Simulation summary

Task: estimate the r2SCAN+rVV10 result for triclinic C$_{24}$H$_{32}$O$_{5}$ in P1, no. 1.
Answer: computed bandgap energy 3.60 eV

Task: estimate the DFT-r2SCAN result for Ba2Ca2As2O in I4/mmm.
Answer: r2SCAN E$_{g}$ w/o SOC 0.80 eV

Task: estimate the r2SCAN+U shifted to the HSE06 gap result for monoclinic Rb$_{2}$CuCoCl$_{6}$ in C2/m, no. 12.
Answer: n(589 nm) for E ⊥ bc 1.96, refractive index n$_{b}$ at 589 nm 2.35 and c-axis refractive index at 589 nm 2.35

Task: estimate the r2SCAN + SOC result for rhombohedral CsAg$_{2}$SbCl$_{6}$ in R3, no. 146.
Answer: VB spin splitting 13 meV, spin-splitting parameter α of the valence band 0.22 eV Å and energy separation of the spin-split conduction bands 14 meV

Task: estimate the DFT-r2SCAN result for hexagonal Ta$_{4}$CP$_{2}$ in P$\bar{6}$2m, no. 189.
Answer: ε$_{2}$^inter(3 eV) 18 and ε$_{2}$^inter(5 eV) 10

Task: estimate the DFT-r2SCAN result for HfZr2Ir3 in Immm.
Answer: σ$_{abs}$/V for a small spherical nanoparticle in water at λ = 400–700 nm 12 μm²/μm³ and σ$_{abs}$/V for a small spherical nanoparticle in water at λ = 700–1350 nm 4.4 μm²/μm³

Q: What does DFT-r2SCAN give for triclinic In$_{2}$Ga$_{5}$Al in P$\bar{1}$, no. 2?
A: The CIELAB lightness L* is 93, the CIE a* is 0.00, the CIELAB yellow-blue coordinate b* is -1 and the colour coordinate C* (CIELAB) is 1.

Task: estimate the r2SCAN+rVV10 result for monoclinic Na$_{2}$Cd$_{2}$Se$_{2}$S in C2/m, no. 12.
Answer: energy above hull (E$_{hull}$) 51 meV/atom, cohesive energy 2.86 eV atom⁻¹ and crystal density 4.18 g cm⁻³

Task: estimate the r2SCAN+rVV10 result for tetragonal NiAuGa$_{2}$Te$_{4}$ in I$\bar{4}$, no. 82.
Answer: mean atoms-in-molecules (AIM) charge on Ni 0.16 e, mean atoms-in-molecules (AIM) charge on Au -0.28 e, mean atoms-in-molecules (AIM) charge on Ga 0.64 e and mean atoms-in-molecules (AIM) charge on Te -0.29 e

Task: estimate the DFT-r2SCAN result for trigonal SrVSbO$_{6}$ in P$\bar{3}$1c, no. 163.
Answer: B/G 2.39, P-wave velocity V$_{P}$ 5.81 km/s, sound velocity v$_{T}$ (shear mode) 3.01 km/s, average sound velocity 3.37 km/s, Debye temperature T$_{D}$ 420 K and amorphous limit of the lattice thermal conductivity 1.2 W/mK

Task: estimate the DFT-r2SCAN result for tetragonal Sr$_{2}$Pd$_{3}$ZnSn$_{4}$ in P$\bar{4}$m2, no. 115.
Answer: computed band-gap energy (incl. SOC) 0.00 eV

Task: estimate the DFT-r2SCAN result for orthorhombic ZrVCo in Imma, no. 74.
Answer: mean atomic volume 14.9 Å3/atom

Q: What does r2SCAN+rVV10 give for monoclinic BiGeTe$_{3}$ in P2$_{1}$/m, no. 11?
A: The bulk modulus is 32 GPa.

Task: estimate the DFT-r2SCAN result for Ti8WBi2 in C2/m.
Answer: mean atoms-in-molecules (AIM) charge on Ti 0.71 e, mean atoms-in-molecules (AIM) charge on W -2.51 e and mean atoms-in-molecules (AIM) charge on Bi -1.58 e

Q: What does DFT-r2SCAN give for cubic ScRhIrAl in F$\bar{4}$3m, no. 216?
A: The aluminum 3p occupation number per atom is 2.2 and the occupied Al 3p band centre relative to E$_{F}$ is -3.97 eV.

Q: What does DFT-r2SCAN give for LaMgSi in I4/mmm?
A: The modulus of rigidity (G) is 42.2 GPa, the Young's modulus of elasticity is 102 GPa, the ν is 0.21, the crystal density is 4.25 g cm⁻³, the hydrostatic bulk modulus is 58.1 GPa and the elastic anisotropy (universal index) is 0.35.

Q: What does DFT-r2SCAN give for orthorhombic Mg$_{5}$TaPt$_{6}$ in Cmmm, no. 65?
A: The partial DOS of Ta 5d states at E$_{F}$ per eV and Ta atom is 0.91 and the partial DOS of Pt 5d states at E$_{F}$ per eV and Pt atom is 0.21.

Task: estimate the r2SCAN shifted to the HSE06 gap result for monoclinic AuO in P2$_{1}$/c, no. 14.
Answer: static refractive index n(0) 3.10, high-frequency dielectric constant 9.60, index of refraction at 589 nm 3.68, optical birefringence (λ → ∞) 0.689, Δn at 589 nm 0.518 and lowest photon energy with direct absorption coefficient α$_{dir}$ ≥ 1 μm⁻¹ 1.34 eV

Q: What does r2SCAN shifted to the HSE06 gap + SOC give for TlSrSbI6 in P312?
A: The computed absorption onset relative to the band gap is 0.37 eV, the lowest photon energy with direct absorption coefficient α$_{dir}$ ≥ 10 μm⁻¹ is 2.66 eV, the direct absorption coefficient at 589 nm is 0.00 per μm and the limiting efficiency of a 0.5-micrometre-thick solar cell based on the direct absorption spectrum is 12.4 %.

Task: estimate the DFT-r2SCAN result for orthorhombic La$_{2}$Mg$_{4}$RuAg in Amm2, no. 38.
Answer: lanthanum 5d occupation number per atom 2.7, occupied La 5d band centre relative to E$_{F}$ -1.65 eV, lanthanum 4f occupation number per atom 0.2, occupied La 4f band centre relative to E$_{F}$ -1.33 eV, ruthenium 4d occupation number per atom 7.8 and occupied Ru 4d band centre relative to E$_{F}$ -1.83 eV

Task: estimate the r2SCAN+U result for orthorhombic SrAc$_{3}$Fe$_{4}$O$_{12}$ in Amm2, no. 38.
Answer: N(E$_{F}$) 0.10 per eV per atom

Q: What does DFT-r2SCAN give for rhombohedral Co$_{3}$Al$_{3}$Si in R$\bar{3}$m, no. 166?
A: The magnetic moment is 0.20 μ_B/atom.

Task: estimate the DFT-r2SCAN result for tetragonal Ti$_{3}$NbPd$_{12}$ in P4/mmm, no. 123.
Answer: largest sphere-integrated spin magnetisation 0.38 μB

Task: estimate the DFT-r2SCAN result for beta-Eu$_{2}$SiO$_{4}$.
Answer: europium 5d occupation number per atom 0.8, mean energy of the filled europium 5d states measured from the valence band edge -6.69 eV, europium 4f occupation number per atom 7.0, mean energy of the filled europium 4f states measured from the valence band edge -0.32 eV, silicon 3p occupation number per atom 0.9 and mean energy of the filled silicon 3p states measured from the valence band edge -8.09 eV